intermetallic ScWCr4 (F-43m) by DFT (PBEsol) → E_form 0.03 eV/atom
intermetallic Pd5Au7 (C2/m) by r²SCAN+SOC (remark: doubtful: it includes the strain energy of another functional's geometry) → E_form -0.09 eV/atom
NaCu3ZrTeSeS2 (Cm) by hybrid DFT (HSE06) → E_form -0.87 eV/atom
RuAg2SOF4 (Cm) by r²SCAN+rVV10 → E_form -1.15 eV/atom
tantalum vanadium oxide TaV3O10 (P1) by vdW-DF (remark: doubtful: it includes the strain energy of another functional's geometry) → E_form -2.70 eV/atom
rubidium titanium antimonide Rb2TiSb2 (Ibam) by DFT (r2SCAN) → E_form -0.60 eV/atom
CdGeSe4Tl2 (I-42m) by DFT (PBEsol) → E_form -0.40 eV/atom
BiFS (P6_3mc) by PET-MAD-S 1.6+D3(BJ) (machine-learned potential) → E_form -1.42 eV/atom
titanium molybdenum aluminum carbide TiMoAlC (P6_3mc) by DFT (PBEsol) → E_form -0.57 eV/atom
Ca4LiNa3Sn4Tl4 (P-43m) by DFT (r2SCAN) → E_form -0.44 eV/atom
Al3As4Ga3P2 (Pmm2) by DFT (PBEsol) → E_form -0.41 eV/atom
intermetallic HfPd2Cu (Pmmn) by hybrid DFT (HSE06) (remark: doubtful: it includes the strain energy of another functional's geometry) → E_form -0.74 eV/atom